Computed values

Compound, Symmetry, Theory, Remark, Result
cubic ZrOS(110)/tetragonal InGaAs2(112) [zincblende (110)] junction, -, r2SCAN+rVV10, -, ideal work of separation 1.27 J m-2; shortest film–substrate distance 2.46 Å; interface dipole potential -0.136 eV
"P63/mmc AgCoO2(0001) on Cmcm Ta3N5(001), fit 2", -, r2SCAN+rVV10 with HSE06 band edges, -, valence band step from the substrate to the film -0.154 eV; conduction band step from the substrate to the film 0.406 eV
"β-YSF(0001)/hexagonal LaSeF(0001) junction, lattice match 3", -, r2SCAN+rVV10, -, ideal work of separation 1.57 J m-2; shortest film–substrate distance 2.29 Å; interface dipole potential 2.89 eV
hexagonal WSe2(0001)/tetragonal MgF2(101) junction, -, r2SCAN+rVV10, -, ideal work of separation 0.279 J m-2; shortest film–substrate distance 3.11 Å; interface dipole potential 0.00201 eV
"rock-salt TbAs(100)/orthorhombic Na2PtO2(001), lattice match 2", -, r2SCAN+rVV10 with HSE06 band edges, this method failed a lab check: a barrier's change between two metals on one substrate; 4f levels left out, Schottky barrier to the conduction band 1.61 eV; Schottky barrier to the valence band 1.57 eV
tetragonal LaOBr(001)/hexagonal MoSe2(0001), -, r2SCAN+rVV10 with HSE06 band edges, -, valence band step from the substrate to the film -2.27 eV; conduction band step from the substrate to the film 1.35 eV
CoZn/amorphous ZrO2 interface, -, r2SCAN meta-GGA, a learned potential made the glass, separated-electrode WF 4.04 eV; work of separation W_sep without relaxation 1.06 J m-2
hexagonal LaBr3(10-10)/rhombohedral YOF(01-12) junction, -, r2SCAN+rVV10, -, ideal work of separation 0.166 J m-2; shortest film–substrate distance 2.93 Å; interface dipole potential -0.194 eV
KY(CO3)2, C2/c, r2SCAN meta-GGA, -, r²SCAN adhesion energy per unit area on aluminum (001) 0.25 J m-2; specific interfacial energy in contact with aluminum (001) using the r2SCAN functional 1.32 J m-2; adhesion-to-cohesion ratio for contact with aluminum (001) at the r²SCAN level 0.12
In(101)/monolayer GeS, -, r2SCAN+rVV10, -, ideal work of separation (unrelaxed) 0.490 J m-2; interface distance d 3.06 Å; contact work function 3.95 eV; vacuum-level shift ΔE_vac upon sheet adsorption 0.187 eV
rhombohedral LaAlO3(11-20)/ferroelectric orthorhombic ZrO2(110), -, r2SCAN+rVV10 with HSE06 band edges, -, valence band step from the substrate to the film 0.817 eV; conduction band step from the substrate to the film 0.560 eV
Cu(111) on top of KCl(110) (rock salt type), -, r2SCAN+rVV10 with HSE06 band edges, -, Schottky barrier to the conduction band 2.70 eV
fcc Au(111)/half-Heusler TaRuSb(110), -, r2SCAN+rVV10 with HSE06 band edges, this method failed a lab check: a barrier's change between two metals on one substrate, Schottky barrier to the conduction band 0.677 eV; Schottky barrier to the valence band 0.570 eV
pyrochlore Ca2Ta2O7(100)/CdSb-type ZnAs(100) junction, -, r2SCAN+rVV10, -, ideal work of separation 0.869 J m-2; shortest film–substrate distance 2.01 Å; interface dipole potential -0.0373 eV
tetragonal SrNb4O6(001)/tetragonal Sr3Ti2O7(001) junction, -, r2SCAN+rVV10, this method failed a lab check: work of separation, ideal work of separation 1.25 J m-2
P-3m1 PtSe2(0001) on P4/mmm MnPd(110), -, r2SCAN+rVV10, -, ideal work of separation 1.39 J m-2; shortest film–substrate distance 2.47 Å; contact potential Vc 0.736 eV